Simulation summary

When CaMg₄Hf (space group P-6m2, #187) is calculated with PBE, the formation enthalpy is 0.13 eV atom⁻¹.
We ran PBE on Cs₂CuF₄ (space group I4/mmm, #139) and found that its formation enthalpy is -2.22 eV atom⁻¹.
We ran LDA on Ga₂Al₃SbAs₄ (space group I-4m2, #119) (remark: doubtful: it includes the strain energy of another functional's geometry) and found that its formation enthalpy is -0.34 eV atom⁻¹.
When ReSSe (space group R3m, #160) is calculated with PBE (remark: doubtful: it includes the strain energy of another functional's geometry), the formation enthalpy is -0.18 eV atom⁻¹.
When Ba₂OI₂ (space group Ibam, #72) is calculated with MACE-MPA-0+D3(BJ) (machine-learned potential), the formation enthalpy is -2.50 eV atom⁻¹.
We ran MS2 on YScSi2O7 (space group C2) (remark: doubtful: it includes the strain energy of another functional's geometry) and found that its formation enthalpy is -3.38 eV atom⁻¹.
We ran PBEsol on ordered Sn₀.₅Ge₀.₅Te (space group Pm, #6) and found that its formation enthalpy is -0.17 eV atom⁻¹.
When Pb₂ZrSnO₆ (space group I4mm, #107) is calculated with LAK, the formation enthalpy is -2.28 eV atom⁻¹.
We ran LDA on La₂SbO₂ (space group I4/mmm, #139) (remark: doubtful: it includes the strain energy of another functional's geometry) and found that its formation enthalpy is -2.85 eV atom⁻¹.
We ran PBE on VTiGe₂ (space group Immm, #71) and found that its formation enthalpy is -0.29 eV atom⁻¹.
We ran rev-vdW-DF2 on Zr₂SSeTe₂ (space group P3m1, #156) and found that its formation enthalpy is -1.21 eV atom⁻¹.
When calcium plumbate (Ca₂PbO₄) (space group Pbam, #55) is calculated with BLYP (remark: doubtful: it includes the strain energy of another functional's geometry), the formation enthalpy is -2.28 eV atom⁻¹.